DFT results

formula & space group & system & theory & remark & result \\
\hline
AuK$_{5}$O$_{2}$Te & P4/mmm & Au-site Mg, 1 out of 4 & DFT-r2SCAN & - & calculated largest gap near E$_{F}$ 0.877 eV; calculated energy separation between the highest filled and lowest empty states 0.201 eV \\
NbWMo6 & P4/mmm & neutral W vacancy, 32-atom cell, from the pure elements & r2SCAN+SOC & - & ΔE$_{f}$ 3.70 eV \\
SnRhTa$_{4}$ & I422 & - & PBEsol+DMFT & - & calculated VBM–CBM gap 0.00 eV \\
Si$_{5}$Ge$_{3}$Sn$_{2}$ & Imm2 & neutral Li in an interstitial position, 30-atom supercell, elemental reference states & DFT-r2SCAN & doubtful & ΔE$_{f}$ 0.19 eV \\
(10$\bar{1}$0) In$_{4}$ScY$_{2}$La surface & R$\bar{3}$m & 7.6 Å thick layer & DFT-HSE06 & - & mean density of states in a window of roughly ±0.2 eV centred on E$_{F}$ 0.426 states/eV per atom \\
half-Heusler NiZrGe & F$\bar{4}$3m & - & DFT-r2SCAN & - & volume per atom 16.7 Å^3/atom \\
β-BiCsS$_{2}$ & P2$_{1}$/c & neutral Cs monovacancy, 32-atom host supercell & AM05 & doubtful: the moment doesn't fit the electron count, so bands are partly filled on this k-mesh & net μ$_{spin}$ per cell 0.749 μB; maximum spin magnetic moment on a single atom 0.065 μB \\
VFePt2 & P4/mmm & - & DFT-r2SCAN & doubtful & mean density of states in a window of roughly ±0.4 eV centred on E$_{F}$ 0.561 states/eV per atom; spin polarisation in the vicinity of the Fermi level -67.52 %; maximum spin magnetic moment on a single atom 3.117 μB \\